Crystal, Space group, Theory, Mean surface energy of the equilibrium morphology [J m-2], Relative area of the most exposed facet family in the Wulff construction [%], Equilibrium crystal shape (ECS) flatness, Particle elongation (Gibbs–Wulff construction), Equilibrium crystal shape (ECS) sphericity Ψ, Formation energy at a particle size of 5 nm [eV per atom]
Si2P2S, P42/mnm, r²SCAN, 0.55, 45, 1.34, 1, 0.91, -0.183